DFT results

| compound | case | functional | remark | result |
|---|---|---|---|---|
| As dangling bond (backed by one Al, one Ga and one In) with added S near the interface of Al2O3 on As-terminated In0.5Ga0.5As(001) | 0.8 Å into the In0.5Ga0.5As from interface 2, the lower As-terminated (001) face of In0.5Ga0.5As against Al2O3 | HSE | one site in one model; the site was built around H, so may be tight; a lower structure may be missing; the passivant also bonds to other atoms; a nearby site is lower; a lower state of another sort isn't counted; not checked against measurements | energy required to remove the S atom to a free neutral atom at fixed defect charge -1 3.59 eV; E_b vs. free S atom (E_F = E_c of In0.5Ga0.5As, > 0 if bound) 3.59 eV |
| V_O with added S near the a-La2O3/a-SiO2 interface | 1.8 Å into the amorphous La2O3 from interface 1 | r²SCAN | one site in one model; the defect moves or rebonds away from this site; a lower structure may be missing; the passivant doesn't stay bonded at the defect; includes a wider rearrangement of the stack; an unsure charge correction; its depth differs with its charge; not checked against measurements | binding energy of S relative to a free S atom (positive if bound), Fermi level at the VBM of amorphous La2O3 10.44 eV |